| formula | space group | theory | result |
|---|---|---|---|
| hexagonal Ti6Si2P | #189 | DFT (r2SCAN) | nearest neighbours (Ti–P) 2.44 Å; nearest neighbours (Ti–Si) 2.57 Å |
| orthorhombic Ca5LaPd6 | #65 | DFT (r2SCAN) | nearest neighbours (Ca–Pd) 3.02 Å; nearest neighbours (La–Pd) 3.03 Å |
| hexagonal Y6Ga2Al | #189 | DFT (r2SCAN) | nearest neighbours (Y–Ga) 3.00 Å; nearest neighbours (Y–Al) 3.04 Å |
| tetragonal Ag2CdCl4 | #121 | r2SCAN+rVV10 | nearest neighbours (Cd–Cl) 2.48 Å; nearest neighbours (Ag–Cl) 2.58 Å |
| half-Heusler TiFeSb | - | DFT (r2SCAN) | nearest neighbours (Fe–Sb) 2.60 Å; nearest neighbours (Ti–Fe) 2.60 Å |
| tetragonal K3NaSn3Se8 | #125 | r2SCAN+rVV10 | nearest neighbours (Sn–Se) 2.50 Å; nearest neighbours (Na–Se) 2.89 Å; nearest neighbours (K–Se) 3.33 Å |
| orthorhombic Ba4Pt3Cu | #25 | DFT (r2SCAN) | nearest neighbours (Pt–Cu) 2.61 Å; nearest neighbours (Pt–Pt) 2.96 Å; nearest neighbours (Ba–Cu) 3.18 Å; nearest neighbours (Ba–Pt) 3.20 Å |
| tetragonal FeRh15Ir4 | #123 | DFT (r2SCAN) | nearest neighbours (Fe–Rh) 2.68 Å; nearest neighbours (Rh–Rh) 2.68 Å; nearest neighbours (Rh–Ir) 2.69 Å |
| rhombohedral Y3Fe7Cu2 | #166 | DFT (r2SCAN) | nearest neighbours (Fe–Fe) 2.52 Å; nearest neighbours (Fe–Cu) 2.53 Å; nearest neighbours (Y–Cu) 2.95 Å; nearest neighbours (Y–Fe) 2.95 Å |
| monoclinic TlGe2Se4 | #8 | r2SCAN+rVV10 | nearest neighbours (Ge–Se) 2.31 Å; nearest neighbours (Tl–Se) 3.19 Å |
| orthorhombic trinickel silicide (Ni3Si) | #59 | DFT (r2SCAN) | nearest neighbours (Ni–Si) 2.41 Å; nearest neighbours (Ni–Ni) 2.42 Å |
| orthorhombic Ag2TiGeO5 | #36 | DFT (r2SCAN) | nearest neighbours (Ti–O) 1.75 Å; nearest neighbours (Ge–O) 1.76 Å; nearest neighbours (Ag–O) 2.24 Å |